Computed values

Q: What does LAK + Landauer transport give for Zn at the Σ9 (114)[1-10] symmetric tilt grain boundary in fcc Ir (substituting for Ir, 3.19 solute atoms per nm²) (remark: the same calculation in r2SCAN missed its lab check on pure metals' clean boundaries; a lower structure may exist; may not be converged)?
A: The increase in resistance-area product over the clean boundary is 0.116 fΩ m², the areal resistance is 0.686 fΩ m², the mean electron reflection probability is 58.1 % and the Landauer conductance per unit cross-sectional area is 0.8466 ×10¹⁵ S/m².